Calculated properties

We ran HSE on CsRbLi4BiSb (Pmm2) and found that its longest distance from Rb to its first shell of neighbours is 4.158 Å. We ran HSE on CsK2RbAu2P2 (#6) ((001) biaxial strain, ε = -2%) and found that its longest distance from Rb to its first shell of neighbours is 4.229 Å and its strain normal to the (001) plane is 2.465 %.